Within DFT-r2SCAN, CuSb(PO₄)₂ (C2/m, no. 12) is found to have a volume of 14 A^3/atom.